DFT results

Calculations on a chromium substitutional on germanium (Cr_Ge) in zinc-blende Ge0.5Si0.5 [F-43m] (ordered structure, charge state -1, 3 unpaired electrons, free-carrier scattering neglected, defect concentration 1 × 10²⁰ cm⁻³) with HSE06 (partly with r2SCAN force constants) + T-matrix and Boltzmann transport (remark: the same calculation in r2SCAN missed its lab check on dopants that give free carriers; leaves out scattering by the defect's spin or reorientation; rough, as its electronic state depends on the k-points; the real, disordered material conducts heat much less well; rough, as an atom is too loosely held to be harmonic) yield a mode-averaged phonon-defect scattering rate at 0.5 THz with only the interatomic force constants (IFCs) perturbed of 1200 ns⁻¹, a mode-averaged phonon-defect scattering rate at 1 THz with only the interatomic force constants (IFCs) perturbed of 46 ns⁻¹, a mode-averaged phonon-defect scattering rate at 1.5 THz with only the interatomic force constants (IFCs) perturbed of 29 ns⁻¹, a mode-averaged phonon-defect scattering rate at 2 THz with only the interatomic force constants (IFCs) perturbed of 37 ns⁻¹, a mode-averaged phonon-defect scattering rate at 3 THz with only the interatomic force constants (IFCs) perturbed of 110 ns⁻¹ and a mode-averaged phonon-defect scattering rate at 4 THz with only the interatomic force constants (IFCs) perturbed of 83 ns⁻¹.